Computed values

At the transition-state theory on rev-vdW-DF2//r2SCAN+rVV10 level, the reaction BH3(g) + Cl* → BH2* + HCl(g) (exchange with a surface group; the two bonds swap partners) at a surface Ge atom on Cl/Ge(111) (1.25 nm² surface cell) (remark: not checked against measurements) shows a lg(r/s⁻¹) per free surface site, gas → TS, 1 Torr, 300 °C of -11.0, a lg(r/s⁻¹) per free surface site, gas → TS, 1 Torr, 400 °C of -9.1 and a lg(r/s⁻¹) per free surface site, gas → TS, 1 Torr, 500 °C of -7.6.
At the transition-state theory on ωB97M-V//r2SCAN+rVV10 level, the reaction O-SiHMe2* + O3 → O-SiMe2(OOOH)* (oxidant's insertion; following O-H* + SiH2Me2 → O-SiHMe2* + H2; the grafted Si is bonded to one O of the surface) on α-cristobalite SiO2(101) surface with a single-silanol density of 4.9 nm⁻² (1.63 nm² surface cell) (remark: not checked against measurements; one determinant describes ozone poorly) shows a lg(r/s⁻¹) per free surface site, gas → TS, 1 Torr, 100 °C of 0.0, a lg(r/s⁻¹) per free surface site, gas → TS, 1 Torr, 200 °C of 0.5, a lg(r/s⁻¹) per free surface site, gas → TS, 1 Torr, 300 °C of 0.8, a lg(r/s⁻¹) per free surface site, gas → TS, 1 Torr, 400 °C of 1.0, a base-10 logarithm of the rate constant (s⁻¹) at 100 °C, with the adsorbed state as the initial state of 6.3 and a base-10 logarithm of the rate constant (s⁻¹) at 200 °C, with the adsorbed state as the initial state of 7.5.
According to transition-state theory on HSE06-D3(BJ)//r2SCAN+rVV10 with a CCSD(T) cluster correction, the reaction GeH3SiH3(g) + H* → GeH3* + SiH4(g) (exchange with a surface group; the molecule's Ge atom gives one of its own H atoms to the leaving group, and takes the surface's) at a surface Si atom on H-covered Si(111) (1.15 nm² cell) (remark: not checked against measurements) has a log_10 r for barrier crossing from the gas phase (r in s⁻¹ per unoccupied site, p = 1 Torr, T = 400 °C) of -6.9, a log_10 r for barrier crossing from the gas phase (r in s⁻¹ per unoccupied site, p = 1 Torr, T = 600 °C) of -4.6, a log_10 r for barrier crossing from the gas phase (r in s⁻¹ per unoccupied site, p = 1 Torr, T = 800 °C) of -3.1, a log_10 r for barrier crossing from the gas phase (r in s⁻¹ per unoccupied site, p = 1 Torr, T = 1000 °C) of -2.0, a log_10 k(400 °C) for barrier crossing by the adsorbed reactant (k in s⁻¹) of 1.4 and a log_10 k(600 °C) for barrier crossing by the adsorbed reactant (k in s⁻¹) of 4.1.
According to transition-state theory on RPBE//r2SCAN+rVV10, the reaction N-Ta(NH2)(NMe2)3* + NH3 → N-Ta(NH2)2(NMe2)2* + HNMe2 (co-reactant's ligand exchange; following N-H* + Ta(NMe2)5 → N-Ta(NMe2)4* + HNMe2 and then N-Ta(NMe2)4* + NH3 → N-Ta(NH2)(NMe2)3* + HNMe2; the grafted Ta is bonded to one NH of the surface) on β-Si3N4(0001) slab with 6.0 NH2 and 6.0 NH surface sites per nm² (1.50 nm² supercell) (remark: r2SCAN+rVV10 missed its lab check on barriers) has a log_10 r for barrier crossing from the gas phase (r in s⁻¹ per unoccupied site, p = 1 Torr, T = 100 °C) of -13.6, a log_10 r for barrier crossing from the gas phase (r in s⁻¹ per unoccupied site, p = 1 Torr, T = 200 °C) of -10.4, a log_10 r for barrier crossing from the gas phase (r in s⁻¹ per unoccupied site, p = 1 Torr, T = 300 °C) of -8.2 and a log_10 r for barrier crossing from the gas phase (r in s⁻¹ per unoccupied site, p = 1 Torr, T = 400 °C) of -6.7.